DFT results

Calculations on a Ga atom (bonded to 4 O; 3.58 Å from the defect) at an O vacancy holding one H (charge -1; as H on metal; the missing O was bonded to 1 In, 1 Ga and 2 Zn; nearest metals Ga at 1.9 Å, Zn at 2.0 Å, In at 2.2 Å, Zn at 2.7 Å and Ga at 3.5 Å) in amorphous InGaZnO4 of low density (5.53 g/cm³) with r²SCAN (remark: such values missed their lab check; a learned potential made the glass; it may ionize in a larger cell; metals trap two of the electrons, and in HSE06 such forms are almost never as stable as charge +1) yield a ⁷¹Ga C_Q of 16.1 MHz and a quadrupolar asymmetry of 0.37.